Computed values

We ran DD-PBE0 on HSE06 geometries on C on O's site next to Si on Hf's site in HfO2 [Pca21] (charge -1, spin 1/2, on the O site with 4 Hf at a mean 2.18 Å, about C1 symmetry, nucleus: O with 4 Hf at 2.11 to 2.29 Å, 2.75 Å from the atom with the most spin) (remark: this charge is never the stable one; the electron may be partly the host's own) and found that its isotropic ¹⁷O hyperfine coupling a is -12.8 MHz, its axial ¹⁷O hyperfine coupling b (A∥ = a + 2b) is -4.64 MHz and its net spin on the atom (in its Voronoi cell) is 0.034 electrons.
We ran PBEsol on HSE06 geometries on Tc on Ge's site in rutile GeO2 [P42/mnm] (charge +2, spin 1/2, about D2h symmetry, nucleus: O with 3 Ge at 1.87 to 1.92 Å, 4.4 Å from the atom with the most spin, mean of 8 alike) and found that its isotropic ¹⁷O hyperfine coupling a is -0.58 MHz, its axial ¹⁷O hyperfine coupling b (A∥ = a + 2b) is -0.67 MHz, its quadrupole coupling eQVzz/h of ¹⁷O is 7.65 MHz and its net spin on the atom (in its Voronoi cell) is 0.003 electrons.